Computed values

* amorphous InGaZnO4 (cooled at 3 K/ps), Ga atom (bonded to 5 O; to 4 O without the defect; 3.60 Å from the defect) at an O vacancy holding one H (charge +1; as H on metal; the missing O was bonded to 2 In and 1 Zn; nearest metals Zn at 2.1 Å, In at 2.1 Å, In at 2.1 Å, Ga at 3.0 Å and Zn at 3.5 Å): LAK on r2SCAN geometries (remark: such values missed their lab check; a learned potential made the glass) ⁷¹Ga QCC (C_Q) 18.8 MHz